Simulation summary

SG4 gives Cu4 Hg1 (No. 87) (+2% uniaxial strain along [110]) a DOS near E_F (about ±0.2 eV) of 0.287 states/eV per atom, a strain energy of 1.188 meV atom⁻¹ and a σ (uniaxial, tension positive) of 1.538 GPa.
HSE12s predicts that Ag1 Pt1 Ti1 (No. 129) has a DOS near E_F (about ±0.2 eV) of 0.323 states/eV per atom.
SOGGA gives Ge3 Pt4 Si1 (No. 25) (on the lattice of Sn4SiGe3) a DOS near E_F (about ±0.2 eV) of 0.924 states/eV per atom.
DFT (PBEsol) predicts that In1 O2 Pd1 (No. 194) has a DOS near E_F (about ±0.2 eV) of 0.190 states/eV per atom, a polycrystalline shear modulus in the Voigt-Reuss-Hill approximation of 44.43 GPa, an E_Hill of 120.8 GPa, a C11 of 178.6 GPa, a C12 of 88.55 GPa and a C13 of 111.1 GPa.
DFT-LDA predicts that In1 N4 Sc1 Zr2 (No. 65) has a DOS near E_F (about ±0.2 eV) of 0.244 states/eV per atom.
DFT (r2SCAN) predicts that Zr6GaGe (P-6m2) (remark: doubtful) has a DOS near E_F (about ±0.2 eV) of 0.552 states/eV per atom.
r²SCAN+rVV10 gives SnWS2Te2 (P3m1) (remark: doubtful) a DOS near E_F (about ±0.2 eV) of 0.411 states/eV per atom.
DFT (PBEsol) predicts that Au1 Ni1 Ru1 V1 (No. 47) has a DOS near E_F (about ±0.2 eV) of 0.834 states/eV per atom, an average band velocity magnitude at E_F of 2.392 10⁵ m/s, a DOS spin polarization near E_F of 34.09 %, a polycrystalline shear modulus in the Voigt-Reuss-Hill approximation of 116.6 GPa, an E_Hill of 302.1 GPa and a maximum spin magnetic moment on a single atom of 0.361 Bohr magnetons.